Relaxed structures from a DFT study of Zn on Al's site near the interface of amorphous Al2O3 on amorphous InGaZnO4

They can include metastable forms and reference structures, such as a clean host or a free molecule. Learned potentials proposed many of the starting structures, and made any amorphous part.

A periodic cell (Al51Ga20In20O158Zn21, net moment 1 μB), relaxed in HSE06:
270
Lattice="11 0 0 0 11 0 0 0 25.6374" pbc="T T T"
O 0.273 9.915 0.238
Ga 8.298 3.71 0.287
O 7.723 9.65 0.275
O 5.49 6.956 0.358
In 2.529 3.883 0.497
Zn 6.855 0.277 0.597
Zn 3.598 0.495 0.667
O 8.974 5.292 1.031
Ga 5.59 5.148 1.089
In 10.928 6.111 1.108
In 3.469 7.435 1.087
O 1.339 7.698 1.129
In 9.444 9.092 1.127
O 5.819 3.187 1.187
O 3.748 5.31 1.401
O 3.333 9.732 1.547
O 3.051 2.163 1.627
O 9.024 2.654 1.634
Zn 10.929 2.865 1.645
O 0.366 0.945 1.751
Zn 1.471 9.652 1.82
O 5.613 0.291 2.155
O 0.863 4.452 2.191
O 9.692 7.475 2.53
Ga 5.783 2.043 2.571
O 8.888 10.466 2.711
O 6.382 5.58 2.809
Zn 8.444 5.726 2.879
O 4.404 7.69 3.02
Ga 10.444 0.277 3.186
Ga 2.88 1.983 3.424
In 4.358 9.879 3.382
O 0.483 9.687 3.514
Zn 8.82 2.779 3.556
O 1.175 6.702 3.706
O 7.136 1.914 3.816
O 4.622 2.652 3.892
Ga 1.391 4.85 3.943
Ga 10.818 7.92 3.937
Zn 5.041 4.666 3.995
O 2.964 0.306 4.104
O 9.238 4.507 4.237
Zn 2.996 7.092 4.269
In 6.092 7.36 4.309
O 1.693 2.977 4.357
O 6.12 9.425 4.356
In 7.562 10.877 4.357
O 10.115 1.451 4.554
O 3.251 5.156 4.57
Zn 1.707 10.112 5.024
O 7.935 6.933 5.08
O 3.1 8.8 5.123
Ga 5.738 2.356 5.511
O 6.212 4.16 5.516
Zn 0.128 2.868 5.642
O 10.7 8.057 5.728
O 0.844 4.842 5.841
O 8.856 10.105 5.794
In 8.256 5.015 5.953
O 6.688 0.909 6.073
O 5.11 6.807 6.112
In 2.79 3.97 6.322
O 4.15 2.268 6.563
Zn 0.337 6.482 6.69
In 8.769 8.204 6.696
O 0.956 10.684 6.743
In 9.902 0.48 6.872
In 3.959 8.275 6.95
Zn 2.771 0.876 7.094
O 9.753 2.569 7.12
O 1.5 2.494 7.173
O 4.238 10.358 7.339
Zn 5.64 5.36 7.384
O 9.455 6.233 7.371
O 1.836 7.607 7.587
O 7.441 4.435 7.791
O 7.065 8.788 7.842
In 6.45 10.812 7.787
Ga 0.897 9.2 7.871
O 3.979 4.462 7.965
O 8.457 0.409 8.45
In 8.067 2.567 8.541
Ga 4.388 2.697 8.523
O 10.191 8.886 8.479
O 6.061 1.9 8.668
In 0.252 3.042 8.783
Zn 8.568 5.526 9.007
O 3.332 1.147 9.092
O 4.235 8.294 9.064
Ga 3.905 10.186 9.216
O 5.918 6.075 9.291
O 1.995 9.718 9.337
O 10.949 1.044 9.389
O 9.46 3.831 9.648
Zn 2.269 7.553 9.572
In 6.317 8.111 9.656
O 5.676 10.4 9.894
Zn 1.653 0.504 10.031
O 1.637 3.917 10.023
Ga 9.995 7.946 10.083
O 8.334 7.077 10.216
O 4.487 3.414 10.366
Ga 4.696 5.271 10.375
O 0.483 6.949 10.413
In 9.386 0.223 10.453
Zn 6.03 1.354 10.571
O 7.96 1.734 10.693
O 3.204 6.391 10.782
Ga 2.834 3.024 11.178
O 9.746 9.373 11.289
O 2.127 1.407 11.635
In 1.192 5.35 11.621
In 9.158 3.068 11.708
O 3.404 9.339 11.838
O 5.418 5.912 12.04
Zn 7.509 6.362 11.973
Ga 4.22 7.498 11.989
O 5.912 8.442 11.984
O 5.21 1.221 12.278
O 10.954 3.701 12.3
Zn 5.04 10.315 12.328
O 10.093 1.024 12.505
O 2.812 4.223 12.543
O 8.094 4.64 12.463
Ga 0.897 1.246 12.967
Ga 9.802 8.929 13.092
O 8.299 7.786 13.241
Ga 2.29 9.116 13.311
Zn 4.343 4.868 13.441
O 0.541 8.285 13.427
O 3.248 7.357 13.518
Ga 5.955 2.023 13.705
O 0.581 5.63 13.651
O 7.815 2.206 13.781
Ga 6.683 8.454 13.799
O 1.508 10.754 13.867
O 5.874 3.824 14.035
Al 0.054 4.015 14.096
Al 7.731 4.093 14.095
O 6.26 10.207 14.077
O 0.844 2.427 14.33
O 9.506 9.987 14.561
Al 0.639 6.998 14.66
In 9.305 1.093 14.773
O 9.415 3.85 14.861
O 7.443 5.605 15.07
O 3.085 9.243 15.097
O 5.724 7.623 15.238
O 4.116 5.705 15.345
Al 3.627 7.52 15.327
O 5.333 1.462 15.39
O 10.187 7.267 15.608
Al 1.917 10.453 15.614
Al 6.188 10.94 15.683
O 3.057 3.396 15.79
Al 5.808 5.722 15.849
O 1.965 6.781 15.755
O 0.671 4.263 16.016
Al 9.813 9.009 16.038
Al 1.378 2.517 16.06
Al 2.445 5.048 16.067
Al 8.629 6.517 16.066
O 7.833 0.329 16.22
O 2.221 1.002 16.29
O 8.171 8.28 16.347
Al 4.59 2.781 16.396
O 0.447 9.691 16.358
O 10.488 1.885 16.463
Al 9.783 3.581 16.673
O 5.726 4.129 16.789
O 5.521 9.765 16.801
Al 6.502 8.237 16.943
O 8.922 5.167 17.206
O 8.055 2.837 17.25
O 3.947 7.678 17.284
O 6.649 6.413 17.379
Al 7.264 4.356 17.632
O 2.717 10.18 17.691
Al 7.898 1.173 17.772
O 2.5 5.212 17.837
Al 4.173 9.324 17.843
O 4.276 1.954 17.906
O 1.519 2.593 18.032
Al 2.619 1.066 18.122
Al 0.971 9.6 18.067
Al 2.709 6.882 18.308
O 10.318 3.533 18.487
O 1.358 7.962 18.539
O 6.478 0.565 18.634
Al 10.879 1.804 18.647
O 10.182 9.115 18.557
Al 1.151 4.311 18.65
O 6.725 8.516 18.718
O 0.863 0.218 18.823
O 9.317 0.834 18.758
O 0.122 5.76 18.907
Al 9.453 5.073 19.207
Al 7.2 6.808 19.162
O 7.454 4.778 19.339
O 8.941 6.857 19.317
Al 10.693 7.46 19.274
Al 5.107 1.548 19.446
O 4.533 9.375 19.627
Al 9.475 10.32 19.655
Al 6.372 9.992 19.796
O 3.318 0.927 19.86
O 3.451 6.752 19.913
O 1.903 4.242 20.336
O 0.458 1.929 20.43
O 5.951 2.85 20.436
O 5.943 6.421 20.368
O 7.987 10.188 20.503
Al 0.979 0.204 20.712
Al 4.825 7.797 20.722
Al 6.15 4.658 20.803
O 5.555 0.397 20.852
O 9.752 4.726 20.931
O 2.088 9.758 20.861
Al 3.75 10.536 20.913
Al 2.942 5.506 21.048
O 0.104 7.495 20.997
O 10.448 10.385 21.073
O 6.176 8.825 21.436
Al 1.306 3.002 21.47
O 4.377 4.663 21.699
Al 6.586 1.702 21.795
Al 0.051 5.785 21.789
Al 1.658 8.171 21.785
O 3.62 8.133 22.042
O 1.799 6.273 22.136
Al 7.581 9.63 22.138
O 8.252 2.368 22.221
O 7.168 4.868 22.317
Al 8.871 4.218 22.392
O 0.999 0.492 22.514
O 2.691 2.483 22.506
O 0.422 3.96 22.616
O 3.84 10.976 22.698
Al 4.128 3.404 22.928
Al 10.599 10.255 22.863
O 6.987 0.146 22.97
O 9.059 9.089 22.967
O 5.597 2.44 23.094
O 9.829 5.928 23.086
Al 2.457 0.873 23.305
O 0.757 8.874 23.268
Al 9.297 7.463 23.736
Al 4.133 7.978 23.702
Al 5.327 10.878 23.672
Al 8.685 1.712 23.832
Al 6.616 5.741 23.775
O 4.995 6.427 23.854
O 7.641 7.091 24.091
O 9.999 0.545 24.155
O 9.307 3.535 24.182
O 5.272 9.221 24.195
Al 0.087 3.923 24.31
O 4.058 3.52 24.69
O 2.773 8.015 24.774
O 2.143 0.549 24.964
Al 5.717 2.672 24.988
Al 1.007 8.398 25.009
O 5.167 0.871 25.139
O 7.497 1.968 25.147
O 6.672 4.527 25.093
O 1.003 5.109 25.206
O 10.263 7.67 25.218
Zn 6.645 8.306 25.214
O 0.552 2.57 25.352
Al 0.435 0.74 25.504

A periodic cell (Al51Ga20In20O158Zn21, charge -1), relaxed in HSE06:
270
Lattice="11 0 0 0 11 0 0 0 25.6374" pbc="T T T"
Ga 8.285 3.727 0.2
O 7.691 9.657 0.228
O 0.275 9.908 0.213
O 5.414 6.98 0.288
In 2.526 3.902 0.444
Zn 6.82 0.266 0.616
Zn 3.523 0.537 0.619
Ga 5.59 5.257 1.009
O 8.903 5.318 1.001
In 3.503 7.433 1.048
In 10.89 6.127 1.108
O 1.363 7.696 1.105
In 9.42 9.11 1.054
O 5.836 3.259 1.159
O 3.738 5.288 1.402
O 3.032 2.195 1.613
O 9.021 2.69 1.586
Zn 10.926 2.889 1.587
O 3.323 9.821 1.556
O 0.344 0.964 1.703
Zn 1.457 9.637 1.798
O 0.806 4.484 2.203
O 5.78 0.313 2.325
Ga 5.801 2.13 2.549
O 9.646 7.514 2.499
O 8.832 10.525 2.601
O 6.339 5.632 2.792
Zn 8.387 5.765 2.845
O 4.302 7.719 3.024
Ga 10.389 0.299 3.105
Ga 2.84 2.03 3.411
In 4.269 9.903 3.415
Zn 8.835 2.867 3.489
O 0.43 9.72 3.484
O 1.079 6.739 3.718
O 7.141 2.072 3.817
O 4.589 2.693 3.856
Zn 4.962 4.705 3.907
Ga 1.34 4.891 3.945
Ga 10.736 7.973 3.925
O 2.905 0.364 4.124
In 7.376 10.921 4.139
O 9.239 4.575 4.223
Zn 2.897 7.138 4.245
In 5.998 7.352 4.277
O 1.664 3.028 4.363
O 6.006 9.411 4.4
O 10.129 1.482 4.494
O 3.201 5.207 4.563
O 7.859 6.945 5.031
Zn 1.62 10.18 5.025
O 2.989 8.844 5.113
Ga 5.704 2.438 5.474
O 6.142 4.25 5.486
O 8.712 10.099 5.558
Zn 0.135 2.967 5.665
O 10.602 8.125 5.72
O 6.572 0.914 5.946
O 0.837 4.918 5.871
In 8.21 5.044 5.923
O 5.046 6.869 6.12
In 2.786 4.048 6.347
In 9.777 0.557 6.491
O 4.145 2.342 6.575
In 8.639 8.246 6.574
Zn 0.268 6.561 6.691
O 0.824 10.747 6.721
In 3.865 8.326 6.924
O 9.747 2.608 7.048
Zn 2.747 0.964 7.103
O 1.496 2.55 7.184
O 4.149 10.422 7.294
Zn 5.615 5.419 7.366
O 9.383 6.325 7.359
O 1.722 7.722 7.607
In 6.376 10.843 7.667
O 7.419 4.446 7.757
O 7.056 8.84 7.832
Ga 0.821 9.334 7.929
O 3.978 4.514 7.987
O 8.441 0.444 8.157
In 8.085 2.574 8.491
Ga 4.414 2.743 8.546
O 6.084 1.911 8.663
O 10.138 9.083 8.67
In 0.247 3.032 8.814
Zn 8.548 5.524 8.992
O 4.191 8.355 9.021
O 3.33 1.197 9.12
Ga 3.885 10.254 9.182
O 5.913 6.13 9.269
O 1.978 9.799 9.359
O 10.97 1.115 9.58
O 9.424 3.798 9.622
Zn 2.267 7.623 9.573
In 6.284 8.158 9.654
O 5.69 10.409 9.786
O 1.683 3.912 10.003
In 9.375 10.921 9.976
Zn 1.671 0.533 10.178
O 8.338 7.058 10.226
Ga 9.991 7.916 10.162
O 4.522 3.455 10.363
Ga 4.711 5.311 10.377
O 0.501 6.949 10.398
Zn 6.137 1.255 10.561
O 8.094 1.482 10.606
O 3.228 6.453 10.766
Ga 2.876 3.036 11.184
O 9.762 9.384 11.327
In 1.233 5.359 11.593
In 9.191 2.83 11.725
O 2.189 1.44 11.753
O 5.898 8.5 11.942
O 3.381 9.372 11.893
O 5.458 5.946 12.028
Zn 7.554 6.267 11.974
Ga 4.232 7.535 12
O 10.953 3.711 12.172
O 5.266 1.235 12.253
O 8.146 4.516 12.406
Zn 4.994 10.348 12.43
O 2.864 4.288 12.498
O 10.172 1.15 12.858
Ga 0.999 1.292 13.147
Ga 9.808 8.925 13.124
O 8.301 7.758 13.201
O 0.56 8.262 13.447
Ga 2.294 9.115 13.384
Zn 4.354 4.929 13.465
O 3.296 7.337 13.537
Ga 5.945 2.057 13.715
O 0.6 5.597 13.653
O 7.8 2.195 13.811
Ga 6.694 8.435 13.769
Al 0.024 3.984 13.922
O 5.889 3.86 14.012
O 1.553 10.76 13.982
Al 7.779 4.062 14.071
O 6.254 10.188 14.065
O 1.064 2.643 14.365
O 9.513 9.924 14.61
Al 0.662 6.957 14.676
In 9.308 1.055 14.826
O 9.501 3.843 14.84
O 7.49 5.575 15.039
O 3.124 9.215 15.129
O 5.763 7.602 15.217
O 5.324 1.452 15.389
O 4.162 5.697 15.39
Al 3.669 7.499 15.363
O 10.209 7.212 15.618
O 2 6.752 15.748
Al 1.98 10.42 15.741
Al 6.189 10.925 15.671
Al 5.864 5.665 15.846
O 3.099 3.421 15.906
Al 1.429 2.544 16.139
Al 8.641 6.478 16.089
Al 9.853 8.951 16.071
O 7.828 0.283 16.22
Al 2.51 5.072 16.186
O 2.261 1.013 16.331
O 10.559 1.874 16.428
O 0.729 4.274 16.4
O 8.205 8.241 16.367
O 0.483 9.626 16.412
Al 4.604 2.734 16.471
Al 9.866 3.569 16.682
O 5.775 4.072 16.791
O 5.537 9.743 16.771
Al 6.52 8.218 16.933
O 8.098 2.752 17.2
O 8.929 5.105 17.187
O 4.004 7.669 17.333
O 6.684 6.385 17.355
Al 7.321 4.253 17.622
O 2.724 10.136 17.66
Al 7.893 1.113 17.784
O 2.617 5.253 17.949
Al 4.222 9.333 17.871
O 4.291 1.888 17.968
O 1.544 2.543 18.121
Al 1.008 9.534 18.134
Al 2.627 1.027 18.193
O 10.28 3.464 18.524
Al 1.133 4.321 18.517
Al 2.858 6.897 18.477
O 1.428 7.899 18.613
O 10.218 9.044 18.584
O 6.487 0.51 18.655
O 9.332 0.758 18.732
Al 10.884 1.77 18.676
O 6.755 8.492 18.7
O 0.874 0.187 18.829
O 0.083 5.72 18.852
Al 7.208 6.799 19.132
Al 9.447 5.008 19.239
O 7.503 4.66 19.319
O 8.937 6.801 19.329
Al 10.704 7.39 19.28
Al 5.101 1.416 19.509
O 4.569 9.463 19.593
Al 9.46 10.251 19.649
Al 6.349 9.905 19.835
O 3.339 0.809 19.933
O 3.552 6.734 20.103
O 1.82 4.261 20.317
O 5.97 2.786 20.409
O 6.028 6.319 20.351
O 0.407 1.883 20.465
O 7.987 10.113 20.51
Al 0.933 0.174 20.716
Al 6.199 4.567 20.742
O 1.946 9.692 20.765
O 5.675 0.353 20.944
O 9.761 4.687 20.969
O 0.101 7.416 21.003
Al 3.662 10.277 20.969
Al 2.933 5.415 21.073
O 10.399 10.364 21.084
Al 4.974 7.484 21.215
Al 1.264 3.007 21.432
O 6.227 8.763 21.477
O 4.367 4.504 21.625
Al 6.623 1.694 21.733
Al 0.079 5.741 21.82
Al 1.636 8.146 21.759
O 3.582 8.479 22
O 8.253 2.341 22.212
O 1.857 6.286 22.167
Al 7.61 9.606 22.162
O 7.157 4.804 22.283
Al 8.849 4.176 22.416
O 0.975 0.407 22.521
O 2.632 2.443 22.464
O 0.472 3.982 22.629
O 3.829 0.003 22.7
Al 4.114 3.28 22.857
Al 10.589 10.2 22.862
O 5.086 6.728 22.994
O 9.073 9.047 22.99
O 7.143 0.163 23.07
O 5.56 2.268 23.084
O 9.86 5.916 23.114
Al 2.424 0.852 23.271
O 0.75 8.828 23.259
Al 5.347 0.024 23.644
Al 6.498 5.822 23.608
Al 4.155 8.129 23.645
Al 8.515 1.483 23.77
Al 9.274 7.42 23.751
O 7.607 7.07 24.077
O 9.962 0.5 24.154
O 9.285 3.576 24.17
O 5.296 9.346 24.183
Al 0.048 3.949 24.299
O 4.031 3.506 24.613
O 2.807 8.015 24.736
O 2.105 0.562 24.935
Al 5.704 2.727 24.983
O 6.537 4.578 24.958
Al 1.022 8.376 24.987
O 7.467 2.003 25.132
O 5.162 0.908 25.212
O 0.977 5.121 25.218
O 10.254 7.66 25.227
Zn 6.592 8.293 25.211
O 0.541 2.583 25.318
Al 0.393 0.747 25.459

A periodic cell (Al51Ga20In20O158Zn21, charge +1), relaxed in HSE06:
270
Lattice="11 0 0 0 11 0 0 0 25.6374" pbc="T T T"
O 0.248 9.918 0.222
Ga 8.327 3.68 0.275
O 7.709 9.651 0.354
In 2.507 3.879 0.489
Zn 6.838 0.289 0.606
Zn 3.611 0.495 0.683
O 8.958 5.284 0.999
Ga 5.566 5.052 1.093
In 10.909 6.094 1.098
In 3.385 7.455 1.133
O 1.288 7.708 1.127
O 5.797 3.144 1.181
In 9.451 9.087 1.166
O 3.751 5.348 1.342
O 3.32 9.706 1.544
O 3.04 2.179 1.62
O 9.039 2.632 1.615
O 0.387 0.917 1.736
Zn 10.945 2.839 1.664
Zn 1.457 9.729 1.808
O 5.526 0.3 2.096
O 0.868 4.445 2.181
O 9.7 7.449 2.532
Ga 5.776 2.018 2.589
O 6.364 5.589 2.736
O 8.905 10.438 2.754
Zn 8.431 5.729 2.851
O 4.445 7.689 2.981
Ga 10.456 0.279 3.191
Ga 2.886 1.986 3.421
In 4.374 9.886 3.379
Zn 8.809 2.785 3.539
O 0.494 9.682 3.514
O 1.216 6.7 3.687
O 7.138 1.877 3.806
O 4.626 2.655 3.893
Ga 1.388 4.842 3.945
Ga 10.848 7.905 3.926
Zn 5.061 4.68 4.012
O 2.96 0.297 4.072
O 9.201 4.526 4.204
Zn 3.035 7.08 4.284
In 6.111 7.404 4.32
O 6.161 9.464 4.334
O 1.703 2.971 4.36
O 10.11 1.516 4.467
In 7.645 10.893 4.453
O 3.258 5.146 4.555
Zn 1.727 10.093 5.018
O 7.942 6.953 5.074
O 3.15 8.799 5.107
Ga 5.738 2.349 5.521
O 6.227 4.151 5.499
Zn 0.119 2.788 5.645
O 10.72 8.037 5.715
O 0.825 4.816 5.824
In 8.26 5.028 5.941
O 8.94 10.152 5.894
O 6.701 0.92 6.106
O 5.115 6.795 6.089
In 2.775 3.945 6.306
O 4.144 2.248 6.554
Zn 0.342 6.458 6.68
In 8.791 8.211 6.7
O 1.023 10.65 6.758
In 3.987 8.266 6.958
Zn 2.778 0.851 7.101
In 9.975 0.399 7.155
O 1.489 2.474 7.172
O 9.749 2.503 7.15
Zn 5.64 5.348 7.386
O 9.459 6.237 7.364
O 4.252 10.342 7.359
O 1.87 7.566 7.574
O 7.448 4.437 7.775
O 7.057 8.777 7.827
In 6.434 10.808 7.815
O 3.973 4.451 7.937
Ga 0.945 9.152 7.863
In 8.05 2.568 8.544
Ga 4.371 2.693 8.516
O 10.22 8.903 8.463
O 8.396 0.379 8.56
O 6.045 1.905 8.67
In 0.243 3.042 8.777
Zn 8.566 5.533 9
O 3.32 1.138 9.089
O 4.247 8.274 9.07
Ga 3.904 10.167 9.242
O 10.908 0.985 9.312
O 5.923 6.058 9.292
O 2.004 9.692 9.346
O 9.459 3.839 9.639
Zn 2.282 7.525 9.572
In 6.33 8.098 9.653
O 5.665 10.4 9.923
Zn 1.628 0.488 9.997
O 1.624 3.913 10.015
Ga 10.005 7.965 10.082
O 8.341 7.091 10.207
O 4.475 3.408 10.357
Ga 4.705 5.262 10.388
O 0.485 6.949 10.4
In 9.355 0.253 10.531
Zn 6.01 1.386 10.579
O 7.936 1.788 10.718
O 3.206 6.375 10.792
Ga 2.821 3.016 11.168
O 9.752 9.377 11.298
O 2.083 1.405 11.596
In 1.196 5.354 11.623
In 9.148 3.118 11.703
O 3.42 9.332 11.829
O 5.416 5.904 12.046
Zn 7.507 6.387 11.978
Ga 4.228 7.492 11.993
O 5.928 8.426 11.988
O 5.198 1.225 12.286
O 10.952 3.709 12.301
Zn 5.061 10.312 12.306
O 10.088 1.032 12.486
O 2.806 4.205 12.541
O 8.09 4.671 12.483
Ga 0.89 1.248 12.958
Ga 9.809 8.929 13.102
O 8.307 7.789 13.258
Ga 2.3 9.116 13.3
Zn 4.335 4.855 13.442
O 0.548 8.288 13.427
O 3.248 7.359 13.518
Ga 5.956 2.024 13.708
O 0.595 5.631 13.657
O 7.816 2.214 13.791
Ga 6.688 8.458 13.808
O 1.514 10.757 13.846
O 5.871 3.825 14.043
Al 0.053 4.019 14.099
Al 7.727 4.099 14.106
O 6.267 10.21 14.077
O 0.817 2.415 14.332
O 9.512 9.999 14.568
Al 0.646 7.004 14.661
In 9.3 1.103 14.787
O 9.415 3.86 14.869
O 7.44 5.604 15.089
O 3.086 9.249 15.096
O 5.723 7.625 15.245
O 4.111 5.707 15.344
Al 3.624 7.524 15.326
O 5.332 1.463 15.392
O 10.193 7.275 15.608
Al 1.911 10.46 15.59
Al 6.188 10.943 15.682
O 3.051 3.396 15.784
O 1.964 6.787 15.765
Al 5.8 5.725 15.853
O 0.671 4.263 16.016
Al 9.814 9.015 16.046
Al 1.375 2.518 16.058
Al 2.444 5.051 16.066
Al 8.638 6.521 16.061
O 7.83 0.336 16.227
O 2.213 0.999 16.287
Al 4.587 2.785 16.39
O 8.171 8.279 16.352
O 0.456 9.693 16.35
O 10.488 1.89 16.48
Al 9.787 3.59 16.676
O 5.718 4.133 16.795
O 5.527 9.771 16.808
Al 6.5 8.237 16.942
O 8.93 5.179 17.217
O 8.056 2.853 17.255
O 3.948 7.684 17.287
O 6.639 6.413 17.392
Al 7.26 4.372 17.628
O 2.723 10.189 17.71
Al 7.896 1.189 17.772
O 2.502 5.212 17.838
Al 4.175 9.329 17.841
O 4.269 1.958 17.902
O 1.522 2.591 18.035
Al 2.618 1.067 18.114
Al 0.978 9.602 18.055
Al 2.709 6.885 18.305
O 10.327 3.542 18.49
O 1.359 7.968 18.549
O 10.178 9.117 18.535
O 6.475 0.585 18.642
Al 10.88 1.807 18.638
Al 1.164 4.309 18.659
O 6.718 8.519 18.724
O 0.856 0.21 18.828
O 9.313 0.846 18.759
O 0.139 5.761 18.941
Al 9.458 5.077 19.194
Al 7.203 6.815 19.158
O 7.446 4.784 19.342
O 8.944 6.86 19.311
Al 10.691 7.467 19.267
Al 5.095 1.565 19.438
O 4.536 9.386 19.636
Al 9.485 10.325 19.638
Al 6.374 10.009 19.78
O 3.312 0.938 19.863
O 3.46 6.758 19.912
O 1.939 4.234 20.343
O 0.463 1.926 20.43
O 5.915 2.88 20.44
O 5.958 6.436 20.389
O 7.991 10.192 20.483
Al 0.981 0.199 20.708
Al 4.833 7.808 20.715
Al 6.161 4.675 20.792
O 5.559 0.417 20.86
O 9.738 4.727 20.922
O 2.103 9.744 20.881
Al 3.75 10.552 20.9
O 0.074 7.51 20.999
Al 2.946 5.524 21.06
O 10.449 10.377 21.067
Al 1.313 3.001 21.465
O 6.171 8.847 21.452
Al 6.584 1.726 21.766
O 4.388 4.728 21.783
Al 0.03 5.789 21.767
Al 1.629 8.162 21.778
O 1.773 6.279 22.123
O 3.646 8.057 22.072
Al 7.594 9.647 22.113
O 8.244 2.378 22.197
O 7.163 4.86 22.327
Al 8.883 4.197 22.38
O 1 0.479 22.515
O 2.69 2.476 22.514
O 0.408 3.954 22.602
O 3.836 10.956 22.694
Al 4.124 3.397 22.928
Al 10.596 10.256 22.856
O 7.029 0.169 22.97
O 9.049 9.093 22.966
O 5.585 2.415 23.087
O 9.818 5.923 23.079
Al 2.455 0.861 23.308
O 0.741 8.861 23.269
Al 5.345 10.931 23.636
Al 9.307 7.466 23.716
Al 4.088 8.1 23.731
Al 8.648 1.674 23.801
Al 6.676 5.704 23.792
O 9.987 0.542 24.136
O 7.633 7.1 24.062
O 9.297 3.522 24.167
O 5.041 6.53 24.217
O 5.288 9.271 24.189
Al 0.08 3.914 24.297
O 4.071 3.545 24.688
O 2.752 8.047 24.801
O 2.147 0.54 24.968
Al 5.706 2.651 24.985
Al 0.967 8.405 25.017
O 5.157 0.875 25.121
O 7.486 1.965 25.136
O 6.662 4.522 25.109
Zn 6.707 8.386 25.131
O 0.995 5.108 25.19
O 10.231 7.67 25.218
O 0.55 2.568 25.345
Al 0.428 0.74 25.488
O 5.38 6.887 25.608
